First-principles data

formula & method & remark & migration energy of the Ge–vacancy pair on Mo sites [eV] \\
\hline
diffusion of germanium atoms through the body-centred cubic molybdenum lattice & RPBE & the same calculation in r2SCAN missed its lab check & 1.35 \\